| Formula | Symmetry | Theory | Remark | Calculated band-gap energy [eV] | experimental value |
|---|---|---|---|---|---|
| barium hexafluorohafnate | R3̄, no. 148 | hybrid DFT (HSE06) | - | 9.4 | - |
| cubic Laves phase HoIr₂ | - | DFT (PBE) | 4f levels left out | 0.0 | - |
| CoNi₂Cu | P4/mmm, no. 123 | DFT (r2SCAN) | - | 0.0 | - |
| strontium zinc tantalate | P3̄m1, no. 164 | hybrid DFT (HSE06) | - | 5.0 | - |
| CsAuCl₃ | P4̄2₁c, no. 114 | hybrid DFT (HSE06) | - | 2.5 | - |
| YCo₄Cu | Cmmm, no. 65 | DFT (r2SCAN) | - | 0.0 | - |
| scheelite-type strontium molybdate(VI) | I4₁/a, no. 88 | DFT (r2SCAN) | - | 4.2 | - |
| AcRh | Fm3̄m, no. 225 | DFT (r2SCAN) | - | 0.0 | - |
| 2H-BaNiO3 | P63/mmc | hybrid DFT (HSE06) | - | 3.2 | - |
| Lu₂Si₃O₉ | P6̄2m, no. 189 | hybrid DFT (HSE06) | - | 6.0 | - |
| Ni₂CoSe₃ | P6₃/mcm, no. 193 | DFT (r2SCAN) | - | 0.0 | - |
| LaIrSi | P4/nmm, no. 129 | r²SCAN+rVV10 | - | 0.0 | LaIrSi (LaIrSi (ZrOS) type, P213): band gap = 0 eV (a metal, no gap) |
| hafnium nitride iodide | Pmmn, no. 59 | hybrid DFT (HSE06) | - | 2.6 | - |
| PtCd3Zn | Cmcm | DFT (r2SCAN) | - | 0.0 | - |
| Rb2LiFeF6 | P4/mmm | hybrid DFT (HSE06) | - | 3.6 | - |
| niobium metal | P6/mmm, no. 191 | DFT (PBE) | - | 0.0 | Nb (phase not stated): band gap = 0 eV (a metal, no gap) |
| AgGaP₂Se₆ | P3̄1c, no. 163 | an optimally tuned hybrid with spin-orbit coupling | - | 1.6 | AgGaP2Se6 (α, orthorhombic, Pbca): band gap = 2.6 eV |
| TlCdICl₂ | C2/c, no. 15 | r²SCAN+rVV10 | - | 1.9 | - |
| Si₃Br₇ | R3̄, no. 148 | r²SCAN+D4 | - | 0.5 | - |
| nitratine (nitrate of soda) | - | r²SCAN0 | - | 6.4 | - |
| CrSiO₄ | I4₁md, no. 109 | r²SCAN+U | - | 0.0 | - |
| ScRhS3 | R-3 | DFT (r2SCAN) | - | 1.1 | - |
| Rh2TeS2 | Pbcn | DFT (r2SCAN) | - | 0.0 | - |
| Na2MgSn | P63/mmc | r²SCAN+rVV10 | - | 0.1 | - |
| Li₅Ni₃Si₄ | P3̄m1, no. 164 | DFT (r2SCAN) | - | 0.0 | - |
| Tl₃Cu₃Nb₂S₈ | C2, no. 5 | DD-r²SCANH with spin-orbit coupling | - | 2.5 | - |
| thallium cadmium trichloride | Pnma, no. 62 | r²SCANh | - | 4.2 | - |
| Rb2Te | P6222 | hybrid DFT (HSE06) | - | 1.7 | Rb2Te (phase not stated): band gap = 3.3 eV |
| Ce₃Ru₇Si₆ | Cmmm, no. 65 | DFT (r2SCAN) | - | 0.0 | - |
| RaCa(CO₃)F₂ | P6₃/mmc, no. 194 | DFT (r2SCAN) | - | 5.7 | - |
| CuTe₂Cl | P2₁/c, no. 14 | DD-r²SCANH with spin-orbit coupling | - | 1.2 | optical gap = 1.2 eV (single crystal, 298 K, spectral reflectance) |
| VCrRh6 | P63/mmc | DFT (r2SCAN) | - | 0.0 | - |